Calculated properties

| formula | space group | method | N(E) within ~0.4 eV of E$_{F}$ [states/eV per atom] |
|---|---|---|---|
| Ag$_{2}$Te$_{2}$Se | P-1 | MS-B86bl | 0.492 |